1. GaAlIn4Zr6 (space group I4/mmm, tetragonal): DFT-LDA near-Fermi-level density of states (DOS, window half-width ≈ 0.4 eV) 0.713 states/eV per atom
2. Ag5F6 (space group C2/m, monoclinic), (010) face, 4.9-Å-thick slab: HSE06 hybrid DFT (remark: doubtful: it includes the strain energy of another functional's geometry) surface formation energy 0.47 J/m^2